First-principles data

| formula | space group | theory | elastic modulus C44 [GPa] | polycrystalline Poisson's ratio ν (Hill average) | polycrystalline P-wave velocity [km s⁻¹] | S-wave velocity of the polycrystalline material [km s⁻¹] | θ_D from the mean sound velocity [K] |
|---|---|---|---|---|---|---|---|
| lanthanum nickel copper germanide (La2NiCuGe2) | P-6m2 | SevenNet-l3i5 (machine-learned potential) | 31.48 | 0.351 | 4.077 | 1.954 | 234.6 |